| Crystal | Symmetry | Functional | Remark | Result |
|---|---|---|---|---|
| Ti3SnO | Cmcm | DFT (r2SCAN) | - | lightness in the CIE L*a*b* color space 77; color coordinate a* 1; CIELAB b* 2; CIELAB chroma C* 2 |
| Mg-Co-Ru-Sn compound MgCoRuSn | F-43m, #216 | DFT (r2SCAN) | - | E_form -0.07 eV per atom |
| Pt-Cu-Zn compound Pt3Cu3Zn2 | Pmmm, #47 | DFT (r2SCAN) | - | elastic stiffness constant C11 263 GPa; elastic stiffness constant C12 154 GPa; elastic stiffness constant C13 170 GPa; elastic stiffness constant C22 260 GPa; elastic stiffness constant C23 166 GPa; elastic stiffness constant C33 217 GPa |
| Mg-Cu-Au compound MgCu5Au6 | Immm, #71 | DFT (r2SCAN) | - | lightness in the CIE L*a*b* color space 85; color coordinate a* 5; CIELAB b* 14; CIELAB chroma C* 15 |
| La4N2TeSe2 | C2/m, #12 | r2SCAN+rVV10 shifted to the HSE06 gap | - | index of refraction at 589 nm for light polarized 45° from the c-axis 2.82; refractive index at 589 nm for light polarized along b 2.88; n(589 nm) at 16° from the a axis 2.94 |
| ZrTaW4 | F-43m | DFT (r2SCAN) | - | unscreened Drude plasma energy 5.01 eV; energy of the lowest plasmon mode 21.56 eV; absorptance averaged over the solar spectrum in the opaque limit 43 %; visible light transmission (VLT) through a 10 nm film 12 %; avg. Im ε_inter for λ from 800 to 2500 nm 18 |
| Ca2Au5Ga3 | P-4m2 | DFT (r2SCAN) | - | ε2^inter(3 eV) 9.1; ε2^inter(5 eV) 6.8 |
| TiNi austenite | - | DFT (r2SCAN) | - | ε2^inter(3 eV) 25; ε2^inter(5 eV) 9.0 |
| brownmillerite-type La2Co2O5 | - | r2SCAN+U | - | E_form -2.62 eV per atom |
| Ag3SiS4 | I-42m | DFT (r2SCAN) | - | ε2^inter(3 eV) 0.80; ε2^inter(5 eV) 6.0 |
| Ca2Au2BiSb (calcium gold bismuth antimonide) | Pm, #6 | r2SCAN+rVV10 | - | electronic DOS at the Fermi energy 0.036 per eV per atom |
| Sr3SiO | Pnma, #62 | r2SCAN+rVV10 | - | E_form -1.53 eV per atom |
| CsLaMo2O8 (cesium lanthanum molybdenum oxide) | P-3m1, #164 | DFT (r2SCAN) | - | per-atom electron population of the occupied Mo(4d) states 3.4; occupied Mo 4d band centre relative to the VBM -3.02 eV; per-atom electron population of the occupied O(2p) states 4.7; occupied O 2p band centre relative to the VBM -1.35 eV |
| SrMo2Si2C | P4/mmm, #123 | DFT (r2SCAN) | - | ε2^inter(0.5 eV) 14; ε2^inter(0.75 eV) 18; ε2^inter(1 eV) 28; ε2^inter(1.25 eV) 24; ε2^inter(1.5 eV) 23; ε2^inter(2 eV) 24 |
| Sr-Cu-Ga compound Sr2Cu5Ga4 | Fmmm, #69 | DFT (r2SCAN) | - | shortest Cu–Ga bond length 2.46 Å; shortest Sr–Ga bond length 3.16 Å |
| K5PaF9 (potassium protactinium fluoride) | Cmc21, #36 | DFT (r2SCAN) | - | net spin moment 0.07 Bohr magnetons per atom |
| LiGe3SbTe5 | R3m, #160 | r2SCAN+rVV10 shifted to the HSE06 gap | - | refractive index for 589 nm light polarised normal to the c axis 5.57; refractive index nc at 589 nm 7.63 |
| La-Co-Ga compound La3CoGa3 | C2/m, #12 | DFT (r2SCAN) | - | electronic DOS at the Fermi energy 0.58 per eV per atom |
| Sc4CuGa3 | R-3m | DFT (r2SCAN) | - | shortest Sc–Ga bond length 2.80 Å; shortest Sc–Cu bond length 2.85 Å |
| Sc-Ti-Cu-Al compound ScTiCu4Al2 | I41/amd, #141 | DFT (r2SCAN) | - | reflectance dip wavelength 420 nm; reflectance at the dip 36 % |
| La-Y-Al compound La3YAl8 | P3m1, #156 | DFT (r2SCAN) | - | yttrium electric field gradient (Vzz) -0.20 ×10²¹ V/m²; asymmetry parameter η of the Y EFG tensor 0.00 |
| MgAlSi (magnesium aluminum silicide) | Pnma, #62 | DFT (r2SCAN) | - | per-atom electron population of the occupied Al(3p) states 2.3; band center ε_3p − EF of occupied Al states -5.06 eV; per-atom electron population of the occupied Si(3p) states 3.5; band center ε_3p − EF of occupied Si states -3.81 eV |
| V-W-Pt compound VWPt2 | Cmmm, #65 | DFT (r2SCAN) | - | mean net atomic charge of V from Bader analysis 1.12 e; mean net atomic charge of W from Bader analysis 0.78 e; mean net atomic charge of Pt from Bader analysis -0.95 e |
| C8H16CuF6N4O4 | C2/c, #15 | r2SCAN+rVV10 | - | shortest N–H bond length 1.02 Å; shortest H–C bond length 1.09 Å; shortest C–O bond length 1.24 Å; shortest C–F bond length 1.34 Å; shortest N–Cu bond length 1.99 Å |
| Ce2PmSmN4 (cerium promethium samarium nitride) | P2/m, #10 | hybrid DFT (HSE06) | 4f levels left out | calculated E_gap 0.00 eV |
| KGaSb4 (potassium gallium antimonide) | Pnma, #62 | r2SCAN+rVV10 | - | electron effective mass along b 0.085 mₑ; conduction-band effective mass along a 0.11 mₑ; effective mass of electrons along the crystallographic c axis 3.2 mₑ |
| Mg-Ag-Au compound MgAgAu | Cmcm, #63 | DFT (r2SCAN) | - | bulk elastic modulus 98 GPa |
| HgZnTe2 (mercury zinc telluride) | P-4m2, #115 | r2SCAN+rVV10 | - | me* 0.06 mₑ |
| Ta-Co-Ru-In compound TaCoRuIn | F-43m, #216 | r2SCAN + SOC | - | magnetocrystalline anisotropy energy per unit volume -0.50 MJ/m³; magnetic anisotropy energy (MAE) -0.19 meV per magnetic atom |
| DySe2 (dysprosium selenide) | P4/nmm, #129 | DFT (r2SCAN) | - | mean Bader atomic volume of dysprosium 15.8 Å3; mean Bader atomic volume of selenium 26.2 Å3 |
| Mg3Pt2Ge3 (magnesium platinum germanide) | Cmcm, #63 | DFT (r2SCAN) | - | reflectance dip wavelength 480 nm; reflectance at the dip 48 % |
| Fe-Pd-Au compound FePd3Au2 | Cmmm, #65 | DFT (r2SCAN) | - | shortest Fe–Pd bond length 2.64 Å; shortest Pd–Au bond length 2.69 Å |